Ca-substituted perovskite SrTiO3 (4 Ca on Sr sites per 8 formula units), one quasi-random cell, stress-free, space group Pmm2, pseudocubic axes a ≤ b ≤ c by PBEsol on r²SCAN+rVV10 geometries (remark: this method missed its lab check) → optical permittivity along a 6.06, optical permittivity along b 6.05, optical permittivity along c 5.50
Hf0.5Zr0.5O2 (Pca2₁), (111) film at +1% biaxial strain, one quasi-random Hf16Zr16O64 cell, single domain, axis 1 the long one and 3 along the polarization as counted from fluorite by r²SCAN+rVV10 (remark: not checked against measurements) → elastic constant C11 363 GPa, elastic constant C22 396 GPa, elastic constant C33 387 GPa, elastic constant C23 125 GPa, elastic constant C13 102 GPa, elastic constant C12 135 GPa
Co(Me-amd) adsorbed on Co/Si-terminated CoSi(100), Me-amd: N,N'-dimethylacetamidinate by rev-vdW-DF2 → net Bader charge on the adsorbate -0.80 e, work function change on adsorption (one adsorbate per 1.17 nm²) -1.30 eV, highest harmonic wavenumber of the adsorbate 3064 cm-1
P21/c monoclinic phase of HfO2 with Ca dopants at 6.25% of cation sites and charge-neutralizing O vacancies at 3.12% of sites, stress-free, one quasi-random Hf30Ca2O62 cell by GGA-PBEsol (remark: not checked against measurements) → mean optical permittivity 4.81
P21/c Hf0.5Zr0.5O2 with 3.12% of the cations replaced by Y and 3.12% by Ta, stress-free, one quasi-random Hf15Zr15YTaO64 cell by r²SCAN (remark: not checked against measurements) → energy relative to the polar Pca21 phase -52.1 meV per formula unit
hydrogen-passivated Si0.5Ge0.5(100)-(2×1) surface with a single H on every dimer atom, reaction Ge-H* + BCl3 → Ge-Cl* + BHCl2, 1.22 nm² cell, gas at 10 Pa by transition-state theory on optB88-vdW//r²SCAN+rVV10 (remark: r2SCAN+rVV10 missed its lab check on sticking probabilities; one random arrangement of the alloy) → log10 of the net rate per site in s⁻¹, ignoring competing reactions (150 °C) -0.7, log10 of the net rate per site in s⁻¹, ignoring competing reactions (250 °C) -0.5, log10 of the net rate per site in s⁻¹, ignoring competing reactions (350 °C) -0.3, log10 of the net rate per site in s⁻¹, ignoring competing reactions (450 °C) -0.2
GaP in F-43m, Y on Ga's site at the coherent twin boundary on (111), a rotation twin, charge 0, relative to its site in the bulk by r²SCAN (VASP) (remark: not checked against measurements) → site energy (1.2 Å from the fault's middle towards the anion face, in hexagonal stacking) -0.062 eV, site energy (2.0 Å from the fault's middle towards the cation face, in cubic stacking) -0.128 eV, site energy (4.3 Å from the fault's middle towards the anion face, in cubic stacking) 0.005 eV, site energy (5.1 Å from the fault's middle towards the cation face, in cubic stacking) 0.003 eV, site energy (7.5 Å from the fault's middle towards the anion face, in cubic stacking) 0.001 eV
gas-phase reaction AlH2(SiMe3) → AlH + SiHMe3 by transition-state theory on r²SCAN-D4//PBE0-D3(BJ) (remark: not checked against measurements) → log10 of the high-pressure rate constant in s⁻¹ (200 °C) -4.2, log10 of the high-pressure rate constant in s⁻¹ (300 °C) -1.3, log10 of the high-pressure rate constant in s⁻¹ (400 °C) 0.7
BePd2 in I4/mmm, No. 139 by RPBE (remark: not checked against measurements) → squared Drude plasma energy (along a) 48.6 eV², squared Drude plasma energy (along c) 38.4 eV²
ion-pair process e⁻ + ScCl3(NH3) → [ScCl3]⁻ + [NH3]⁺ + e⁻ (gas phase) by ωB97M-V//ωB97X-D3(BJ) (remark: not checked against measurements) → thermochemical threshold energy at 0 K 9.76 eV
elementary step CHCC(CH)CHC* + * → CHCCHC* + CHC* on Ru(10-15) by harmonic transition-state theory on rev-vdW-DF2 (remark: this method missed its lab check on barriers) → log10 of the forward rate constant in s⁻¹ (200 °C) 9.7, log10 of the forward rate constant in s⁻¹ (300 °C) 10.4, log10 of the forward rate constant in s⁻¹ (400 °C) 10.8, log10 of the backward rate constant in s⁻¹ (300 °C, per site at unit coverages) 1.9
amorphous 3:1:2 indium-gallium-zinc oxide, O atom (bonded to 1 In, 1 Ga and 2 Zn; 3.10 Å from the defect) at interstitial H (charge -1; as H on metal; nearest metals Zn at 1.7 Å, In at 2.0 Å, Ga at 2.9 Å, Zn at 2.9 Å and Zn at 3.2 Å) by HSE06 on r²SCAN geometries (remark: such values missed their lab check; a learned potential made the glass; usually not the lowest form at this charge) → quadrupole coupling C_Q of ¹⁷O 3.53 MHz
Si2N2O in Cmc21, No. 36, F replacing O paired with the H interstitial, charge -2, atom: F with 1 Si at 1.75 Å, part of the defect by HSE06 ΔSCF on r²SCAN geometries (remark: such values missed their lab check, which had only other elements) → core-level F 1s binding-energy shift (relative to F on O's site at charge +1) -6.78 eV
aqueous cleavage of the Si-O bond of Si(OH)2-O in the ring Si(OH)2O(Si(OH)2O) (a cluster model of strained SiO2) by water (helped by H3PO4), 3 further explicit waters, etchant at 1 mol/L, associative path by ωB97M-V/SMD//B3LYP-D4 (remark: this method missed its lab check) → Gibbs energy barrier at 25 °C (largest rise from the reactants or any minimum reached first) 32.9 kJ/mol, log10 of the Eyring rate per bond in s⁻¹ (25 °C, 1 mol/L of etchant) 7.0, log10 of the second-order Eyring rate constant per bond in L mol⁻¹ s⁻¹ (25 °C, dilute limit) 7.0
(001)-oriented LaNiO3/P4mm-BaTiO3/LaNiO3 heterostructure with LaO-terminated electrodes under short-circuit boundary conditions, 17 cation planes thick, ending in TiO2, cubic perovskite LaNiO3 strained to fit the film, abrupt single-domain model, at the interface that the polarization points away from by r²SCAN+rVV10 (remark: not checked against measurements) → areal density of contacts from the film's Ti to the electrode's La 25.4 per nm², shortest length of contacts from the film's Ti to the electrode's La 3.47 Å, mean length of contacts from the film's Ti to the electrode's La 3.47 Å, areal density of contacts from the film's Ba to the electrode's La 6.4 per nm², shortest length of contacts from the film's Ba to the electrode's La 4.05 Å, mean length of contacts from the film's Ba to the electrode's La 4.05 Å
Al(NMe2)3 adsorbed on hydroxylated monoclinic HfO2(-111), with 2.3 terminal OH and 2.3 bridging OH per nm², coverage 0.76 per nm², intact by r²SCAN+rVV10 → deformation energy of the surface 1.49 eV, deformation energy of the adsorbate 2.48 eV, interaction energy of the deformed adsorbate and surface -7.53 eV, nonlocal dispersion term of the adsorption energy -0.85 eV